Simulation summary

gaseous GeCl3(OSiMe3)⁻, doublet, anion of: trichloro(trimethylsiloxy)germane; ωB97X-D3(BJ); highest Hirshfeld spin population on one Cl atom 0.22; Hirshfeld spin population on the trimethylsiloxo ligand 0.04
gaseous HfCl3(NHtBu)⁺, doublet, cation of: (tert-butylamido)trichlorohafnium; ωB97X-D3(BJ); highest Hirshfeld spin population on one Cl atom 0.01; Hirshfeld spin population on the tert-butylamido ligand 0.93
gaseous TaCl4(OSiH3)⁺, doublet, cation of: tetrachloro(siloxo)tantalum; ωB97X-D3(BJ); highest Hirshfeld spin population on one Cl atom 0.50; Hirshfeld spin population on the siloxo ligand 0.00
gaseous MoCl3(NMe2)⁻, quartet, anion of: trichloro(dimethylamido)molybdenum; ωB97X-D3(BJ); highest Hirshfeld spin population on one Cl atom 0.13; Hirshfeld spin population on the dimethylamido ligand 0.09
gaseous TiCl4(PMe3)⁺, doublet, cation of: tetrachloro(trimethylphosphine)titanium; ωB97X-D3(BJ); highest Hirshfeld spin population on one Cl atom 0.05; Hirshfeld spin population on the trimethylphosphine ligand 0.84
gaseous HfCl4(OH2)⁺, doublet, cation of: aquatetrachlorohafnium; ωB97X-D3(BJ); highest Hirshfeld spin population on one Cl atom 0.52; Hirshfeld spin population on the aqua ligand 0.0
gaseous MoCl4(OMe)⁻, triplet, anion of: tetrachloro(methoxo)molybdenum; ωB97X-D3(BJ); highest Hirshfeld spin population on one Cl atom 0.10; Hirshfeld spin population on the methoxo ligand 0.06
gaseous (CH2SiCl2)2⁻, doublet, anion of: 1,1,3,3-tetrachloro-1,3-disilacyclobutane; ωB97X-D3(BJ); highest Hirshfeld spin population on one Cl atom 0.16; lowest Hirshfeld spin population on one Si atom 0.03; highest Hirshfeld spin population on one Si atom 0.57; Hirshfeld spin population on each CH2 group 0.03
gaseous HfCl3(StBu)⁺, doublet, cation of: (tert-butanethiolato)trichlorohafnium; ωB97X-D3(BJ); highest Hirshfeld spin population on one Cl atom 0.01; Hirshfeld spin population on the tert-butanethiolato ligand 0.94
gaseous MoCl4(OMe), name: tetrachloro(methoxo)molybdenum; ωB97X-D3(BJ); highest Hirshfeld spin population on one Cl atom 0.07; Hirshfeld spin population on the methoxo ligand -0.02
gaseous TiCl4(OH2)⁻, doublet, anion of: aquatetrachlorotitanium; ωB97X-D3(BJ); highest Hirshfeld spin population on one Cl atom 0.04; Hirshfeld spin population on the aqua ligand 0.01
gaseous GeCl3Br⁻, doublet, anion of: bromotrichlorogermane; ωB97X-D3(BJ); highest Hirshfeld spin population on one Cl atom 0.21; Hirshfeld spin population on the Br atom 0.30
gaseous HfCl3(dmp)⁻, doublet, anion of: trichloro(3-dimethylaminopropyl)hafnium; ωB97X-D3(BJ); highest Hirshfeld spin population on one Cl atom 0.07; Hirshfeld spin population on the 3-dimethylaminopropyl ligand 0.12
gaseous GeCl3(dmp)⁺, doublet, cation of: trichloro(3-dimethylaminopropyl)germane; ωB97X-D3(BJ); highest Hirshfeld spin population on one Cl atom 0.01; Hirshfeld spin population on the 3-dimethylaminopropyl ligand 0.99
gaseous SnCl4(NH3)⁺, doublet, cation of: amminetetrachlorotin; ωB97X-D3(BJ); highest Hirshfeld spin population on one Cl atom 0.65; Hirshfeld spin population on the ammine ligand 0.00
gaseous MoCl3(NEtMe)⁺, doublet, cation of: trichloro(ethylmethylamido)molybdenum; ωB97X-D3(BJ); highest Hirshfeld spin population on one Cl atom 0.09; Hirshfeld spin population on the ethylmethylamido ligand -0.03
gaseous HfCl4(NH3)⁺, doublet, cation of: amminetetrachlorohafnium; ωB97X-D3(BJ); highest Hirshfeld spin population on one Cl atom 0.52; Hirshfeld spin population on the ammine ligand 0.00
gaseous MoCl4(OiPr)⁻, triplet, anion of: tetrachloro(isopropoxo)molybdenum; ωB97X-D3(BJ); highest Hirshfeld spin population on one Cl atom 0.10; Hirshfeld spin population on the isopropoxo ligand 0.06